First-principles data

crystal & symmetry & system & method & lowest q = 0 optical phonon frequency ν_opt (minus sign if imaginary) [cm-1] \\
\hline
In₂AlAs₂Sb & P3m1 & under biaxial strain of -2.4% in the (0001) plane & MACE-MPA-0 (machine-learned potential) & 29.07 \\
Si2GeN4 & P21/m & -2% uniaxial strain along [010] & GFN1-xTB (tight binding) & 112.6 \\